{"formula": "Rb2NaCa4CuI12", "sg": "C2/m", "xc": "r2SCAN+rVV10", "formation energy [eV per atom]": -1.59}
{"formula": "SrAl4SnO2(BO3)4", "sg": "P-1", "xc": "r2SCAN meta-GGA", "formation energy [eV per atom]": -2.80}
{"formula": "Ba4GeO3", "sg": "P21/m", "xc": "r2SCAN meta-GGA", "formation energy [eV per atom]": -2.22}
{"formula": "BiRe2O6", "sg": "C2/c", "xc": "r2SCAN meta-GGA", "formation energy [eV per atom]": -1.61}